DFT results

[LDA] (010) GeSiN2O surface (Cc), d_slab = 5.6 Å (remark: doubtful: it includes the strain energy of another functional's geometry): surface energy γ = 2.07 J/m2
[HSE12s] (001) ScAgSe2 surface (P212121), d_slab = 13.1 Å (remark: doubtful: it includes the strain energy of another functional's geometry): surface energy γ = 0.45 J/m2
[r2SCAN+D3(BJ)] (10-10) alpha-uranium trioxide surface (P-3m1), d_slab = 16.3 Å: surface energy γ = 0.89 J/m2
[HSE06] (010) VRh5 surface (Cmmm), d_slab = 11.2 Å (remark: doubtful: it includes the strain energy of another functional's geometry): surface energy γ = 2.31 J/m2
[r2SCAN+SOC] (110) LaPtAs surface (I41md), d_slab = 4.5 Å (remark: doubtful: it includes the strain energy of another functional's geometry): surface energy γ = 1.04 J/m2
[r2SCAN] (10-10) ScHfP2 surface (R-3m), d_slab = 10.6 Å: surface energy γ = 2.12 J/m2
[r2SCAN] (100) H2MnOCl2 surface (Pnma), d_slab = 8.9 Å: surface energy γ = 0.23 J/m2
[MEAM (force field)] (11-20) CoPd3 surface (R-3m), d_slab = 8.1 Å: surface energy γ = 1.87 J/m2